Simulation summary

Pt₂Au (I4/mmm) | HSE (remark: doubtful: it includes the strain energy of another functional's geometry) | E_form 0.04 eV per atom
beta-NiMn, Sn(Mn), 1 of 16 replaced | r²SCAN | lattice parameter along the a axis 2.934 angstrom | mean dopant-site bond length (CN = 8) 2.597 angstrom | change in average atomic volume 1.569 %